Calculated properties

Task: estimate the RPBE//r2SCAN+rVV10 result for the reaction O(g) → O(surface) on Ge(111), with one H on each top Ge atom, after adsorbing 14.4 O per nm² (1.25 nm² cell) (remark: r2SCAN+rVV10 missed its lab check on metals; a rebuilt layer, which a real surface needn't reach).
Answer: mean reaction energy (from zero up to this coverage) -5.03 eV

Task: estimate the r2SCAN+rVV10 result for the reaction Cl(g) → Cl(surface) on Co(0001) surface carrying 19.0 adsorbed chlorine atoms per nm², with no termination before adsorption (0.63 nm² surface cell) (remark: this method missed its lab check; a lower structure may exist; a rebuilt layer, which a real surface needn't reach).
Answer: mean reaction energy (from zero up to this coverage) -3.09 eV

Q: What does rev-vdW-DF2//r2SCAN+rVV10 give for the reaction HF(g) → F(surface) + 1/2 H2(g) on O-precovered W(110) (θ_O = 0.5 ML, 2×1, threefold hollows) after F adsorption to a coverage of 21.2 nm⁻² (1.13 nm² surface cell) (remark: r2SCAN+rVV10 missed its lab check; a rebuilt layer, which a real surface needn't reach)?
A: The mean reaction energy (from zero up to this coverage) is -0.55 eV.

Q: What does rev-vdW-DF2//r2SCAN+rVV10 give for the reaction S(g) → S(surface) on Cu(100) surface carrying 1.0 adsorbed sulfur atoms per nm², with no termination before adsorption (1.01 nm² surface cell) (remark: r2SCAN+rVV10 missed its lab check)?
A: The mean reaction energy (from zero up to this coverage) is -4.93 eV.

Q: What does RPBE//r2SCAN+rVV10 give for the reaction HI(g) → I(surface) + 1/2 H2(g) on Nb(110) surface carrying 13.0 adsorbed iodine atoms per nm², with no termination before adsorption (0.92 nm² surface cell) (remark: r2SCAN+rVV10 missed its lab check; a rebuilt layer, which a real surface needn't reach)?
A: The mean reaction energy (from zero up to this coverage) is -1.01 eV.

Task: estimate the RPBE//r2SCAN+rVV10 result for the reaction HCl(g) → HCl(surface, split or whole) on initially adsorbate-free 4H-SiC(11-20) bearing 0.9 adsorbed HCl per nm² (1.07 nm² surface cell) (remark: r2SCAN+rVV10 missed its lab check on metals).
Answer: mean reaction energy (from zero up to this coverage) -2.76 eV

Task: estimate the r2SCAN+rVV10 result for the reaction O(g) → O(surface) on initially bare NiSi(010), in the setting Pnma, whose b is the shortest axis, after adsorbing 28.3 O per nm² (1.13 nm² cell) (remark: not checked against measurements; a rebuilt layer, which a real surface needn't reach; r2SCAN+rVV10's magnetism here may be an artefact; the starting surface has a lower form).
Answer: mean reaction energy (from zero up to this coverage) -6.84 eV

Task: estimate the rev-vdW-DF2//r2SCAN+rVV10 result for the reaction HF(g) → F(surface) + 1/2 H2(g) on initially bare Si(111), with adatoms and rest atoms (2×2), after adsorbing 3.9 F per nm² (1.53 nm² cell) (remark: r2SCAN+rVV10 missed its lab check on metals).
Answer: mean reaction energy (from zero up to this coverage) -1.86 eV

Task: estimate the r2SCAN+rVV10 result for the reaction F(g) → F(surface) on Ir(111)-(2×2)-O (0.25 ML O in fcc hollows) with 3.9 F per nm² adsorbed (1.02 nm² surface cell) (remark: this method missed its lab check).
Answer: mean reaction energy (from zero up to this coverage) -3.57 eV

Q: What does RPBE//r2SCAN+rVV10 give for the reaction H(g) → H(surface) on GaAs(110) + 17.7 H/nm² (adsorbed on the bare surface) (1.35 nm² surface cell) (remark: r2SCAN+rVV10 missed its lab check on metals; a rebuilt layer, which a real surface needn't reach)?
A: The mean reaction energy (from zero up to this coverage) is -2.08 eV.

Q: What does r2SCAN+rVV10 give for the reaction HCl(g) → HCl(surface, split or whole) on reconstructed SrO-terminated tetragonal SrTiO₃(001) after hydroxylation, with bridging OH on two Sr and lattice OH, carrying 0.8 adsorbed HCl per nm² (1.21 nm² surface cell) (remark: not checked against measurements; a rebuilt layer, which a real surface needn't reach)?
A: The mean reaction energy (from zero up to this coverage) is -2.13 eV.

Q: What does r2SCAN+rVV10 give for the reaction HBr(g) → HBr(surface, split or whole) on α-MoO₃(010) following HBr adsorption on the bare surface to θ = 1.5 nm⁻² (1.29 nm² surface cell) (remark: not checked against measurements; the slab may be too thin)?
A: The mean reaction energy (from zero up to this coverage) is -0.22 eV.